Calculated properties

We ran r²SCAN+rVV10 on a Cu interstitial defect (Cu_i) in tetragonal K8Hg2In5VTe16 in I-4m2 and found that its Eb of one added Cu atom is 0.04 eV, its ΔV_rel(Cu_i) is 11.0 Å^3 and its net cell magnetic moment change ΔM for one added Cu atom is 1 Bohr magnetons.
When a Cu interstitial defect (Cu_i) in tetragonal Hg2GeTe3Se in P-4 is calculated with r2SCAN (remark: in a cell of 28 atoms, may include the filling of a band), the Eb of one added Cu atom is -0.33 eV.
We ran PBEsol on a Cu interstitial defect (Cu_i) in AlB2-type UB2 (remark: with one B atom pushed out of its site) and found that its Eb of one added Cu atom is -5.81 eV and its ΔV_rel(Cu_i) is 16.8 Å^3.
When a Cu interstitial defect (Cu_i) in monoclinic BiNbO5 in Cc is calculated with r2SCAN, the Eb of one added Cu atom is 1.14 eV, the ΔV_rel(Cu_i) is 18.9 Å^3 and the net cell magnetic moment change ΔM for one added Cu atom is 1 Bohr magnetons.
When a Cu interstitial defect (Cu_i) in monoclinic Cd3Te2Se in Cc is calculated with r²SCAN+rVV10 (remark: sensitive to the k-mesh, may include the filling of a band), the Eb of one added Cu atom is -1.90 eV.
We ran r2SCAN on interstitial Cu in Gd2CrSiO8 in I-4m2 and found that its Eb of one added Cu atom is -0.57 eV, its ΔV_rel(Cu_i) is 8.1 Å^3 and its net cell magnetic moment change ΔM for one added Cu atom is 0.99 Bohr magnetons.